Simulation summary

rev-vdW-DF2 run on HCOOH(a) → CHOH(a) + O(a) on the Ir(100) facet finished: dTS(O-C), breaking bond = 1.89 angstrom, imaginary frequency of the transition state (magnitude, rigid slab) = 362 cm-1, q_ads(TS), net Bader charge = -0.55 e, zero-point vibrational energy correction to the forward reaction barrier = -0.03 eV
rev-vdW-DF2 run on HCOOH* → CHOH* + O* on Cp-precovered Rh(211) (1.7 Cp/nm²), A = 1.78 nm² (remark: the barrier may be too high, as the path starts above the reactants' lowest state; the search may have missed a lower arrangement of the layer) finished: dTS(O-C), breaking bond = 1.99 angstrom, imaginary frequency of the transition state (magnitude, rigid slab) = 358 cm-1, q_ads(TS), net Bader charge = -0.66 e, zero-point vibrational energy correction to the forward reaction barrier = -0.05 eV